compound  symmetry  case  theory  remark  overall reaction energy per atom removed [eV]
ZnF₂(110) surface  -  reaction Zn* + 2 F* + CH4(g) → Zn vacancy + ZnF(CH3)(g) + HF(g) at a top Zn atom (originally bonded to 5 F), 1.65 nm² supercell  ωB97M-V//r2SCAN+rVV10  r2SCAN+rVV10 missed its lab check on which materials etch  4.44
fluorine-passivated α-Al₂O₃(0001) with 10.2 fluorine atoms per nm²  -  reaction Al* + 3 F* + 2 SiBr4(g) → Al vacancy + AlFBr2(g) + 2 SiFBr3(g) at a top Al atom (originally bonded to 3 F and 3 O), restructured surface, 1.37 nm² supercell  rev-vdW-DF2//r2SCAN+rVV10  r2SCAN+rVV10 missed its lab check on which materials etch; the starting site has a lower form; the surface has many rebuilt forms, and lower ones may exist  3.56
clean w-ZnO(101̄0)  -  reaction Zn* + 2 HCl(g) + 2 NMe3(g) → Zn vacancy holding 2 H + ZnCl2(NMe3)2(g) at a top Zn atom (originally bonded to 3 O), 1.34 nm² supercell  r2SCAN+rVV10  not checked against measurements  -3.35
amorphous AlOF (a-AlOF)  -  reaction Al* + 3 F* + 2 CO(g) → Al vacancy + AlF3(CO)2(g) at a top Al atom (originally bonded to 4 F and 2 O), restructured surface, 1.39 nm² supercell  ωB97M-V//r2SCAN+rVV10  not checked against measurements; one site of one small amorphous model  4.43
CaF₂ (bulk)  Fm-3m  etch reaction CaF2(s) + 2 HCl(g) → CaCl2(g) + 2 HF(g)  ωB97M-V//r2SCAN+rVV10  only r2SCAN+rVV10 has a lab check's verdict  4.06
Co(0001) surface with an adatom  -  reaction Co* + Htfac(g) → Co(tfac)(g) + 0.5 H2(g) (tfac = trifluoroacetylacetonate) at the added Co atom (originally bonded to 3 Co), 1.31 nm² supercell  rev-vdW-DF2//r2SCAN+rVV10  not checked against measurements  1.98
CoCl2(10-14)  -  reaction Co* + 2 Cl* + Hacac(g) → Co vacancy + CoCl(acac)(g) + HCl(g) at a top Co atom (originally bonded to 5 Cl), 1.49 nm² cell  rev-vdW-DF2//r2SCAN+rVV10  r2SCAN+rVV10 missed its lab check on which materials etch  1.81
β-ZrF₄ (100) surface  -  reaction Zr* + 4 F* + 2 Hdmae(g) → Zr vacancy + ZrF2(dmae)2(g) + 2 HF(g) (dmae = 2-dimethylaminoethoxide) at a top Zr atom (originally bonded to 6 F), 1.54 nm² supercell  RPBE//r2SCAN+rVV10  r2SCAN+rVV10 missed its lab check on which materials etch  1.40
ZrF₄ (bulk)  C2/c  etch reaction ZrF4(s) + 2 HI(g) → ZrF2I2(g) + 2 HF(g)  ωB97M-V//r2SCAN+rVV10  only r2SCAN+rVV10 has a lab check's verdict  3.33
α-AlF₃, (112̄0) surface  -  reaction Al* + 3 F* + 3 SiCl4(g) → Al vacancy + AlCl3(g) + 3 SiFCl3(g) at a top Al atom (originally bonded to 5 F), 1.39 nm² supercell  ωB97M-V//r2SCAN+rVV10  r2SCAN+rVV10 missed its lab check on which materials etch  3.15
adsorbate-free NiO(100)  -  reaction Ni* + 2 HCOOH(g) → Ni vacancy holding 2 H + Ni(HCOO)2(g) at a top Ni atom (originally bonded to 5 O), 1.38 nm² supercell  RPBE//r2SCAN+rVV10  r2SCAN+rVV10 missed its lab check on which materials etch; another spin state is close in energy  0.74
MgCl₂ (bulk)  R-3m  etch reaction MgCl2(s) + iPrOH(g) → MgCl(OiPr)(g) + HCl(g)  rev-vdW-DF2//r2SCAN+rVV10  only r2SCAN+rVV10 has a lab check's verdict  3.19
bare h-La₂O₃(0001) slab  -  reaction La* + 3 HCl(g) + 2 PMe3(g) → La vacancy holding 3 H + LaCl3(PMe3)2(g) at a top La atom (originally bonded to 6 O), 1.20 nm² supercell  HSE06-D3(BJ)//r2SCAN+rVV10  not checked against measurements; the last uptake includes an O atom's return to its site  -3.34
fluorinated (1̄11) facet of m-ZrO₂ carrying 18.0 F per square nanometre  -  reaction Zr* + 4 F* + C2H6(g) → Zr vacancy + ZrF3(C2H5)(g) + HF(g) at a top Zr atom (originally bonded to already come out onto the surface, 6.4 Å from its site, and has 6 F), restructured surface, 1.33 nm² supercell  HSE06-D3(BJ)//r2SCAN+rVV10  r2SCAN+rVV10 missed its lab check on which materials etch; the surface has many rebuilt forms, and lower ones may exist; the surface is metastable, as it has a lower form  4.78
LaCl₃ (bulk)  P63/m  etch reaction LaCl3(s) + Hacac(g) → LaCl2(acac)(g) + HCl(g)  HSE06-D3(BJ)//r2SCAN+rVV10  only r2SCAN+rVV10 has a lab check's verdict  3.03
Ga₂O₃ (bulk)  C2/m  etch reaction 1/2 Ga2O3(s) + 3 HCOOH(g) → Ga(HCOO)3(g) + 1.5 H2O(g)  RPBE//r2SCAN+rVV10  only r2SCAN+rVV10 has a lab check's verdict  -0.04